DFT results

* Ta(110) with adsorbed SiH2I2 and no other surface species or termination layer, coverage 0.81 per nm², reacted: split into SiH (on Ta), H (on Ta) and 2 × I (on Ta), 1 Si-H and 2 I-Si bonds opened: r²SCAN+rVV10 (remark: this method missed its lab check) ΔE_ads, reactive, from the gas phase (exothermic < 0) -7.63 eV
* O3 on a GaAs(110) slab terminated by one OH per top Ga atom and one H per top As atom, coverage 0.74 per nm², reacted: O3H (with H from the surface, on As): rev-vdW-DF2//r²SCAN+rVV10 (remark: not checked against measurements; the surface is metastable, as it has a lower form; other products may be lower) ΔE_ads, reactive, from the gas phase (exothermic < 0) -2.30 eV